DFT results

When Bi1 Ca1 In1 (Cmcm, No. 63) is calculated with r2SCAN+rVV10, the DOS at the Fermi level is 0.061 per eV per atom.

We ran r²SCAN on Au4 Ga3 Si1 Sr2 (P-4m2, No. 115) and found that its volume-normalized absorption cross section of a small nanosphere in water (400–700 nm) is 24 μm²/μm³ and its volume-normalized absorption cross section of a small nanosphere in water (700–1350 nm) is 4.3 μm²/μm³.

We ran r²SCAN on B2 TbCd and found that its absorptive part of the interband relative permittivity at 0.5 eV is 11, its absorptive part of the interband relative permittivity at 0.75 eV is 12, its absorptive part of the interband relative permittivity at 1 eV is 18, its absorptive part of the interband relative permittivity at 1.25 eV is 23, its absorptive part of the interband relative permittivity at 1.5 eV is 19 and its absorptive part of the interband relative permittivity at 2 eV is 16.

We ran r2SCAN+rVV10 on Bi2 Hg1 Na4 (R-3m, No. 166) and found that its electron band mass is 0.14 m_e.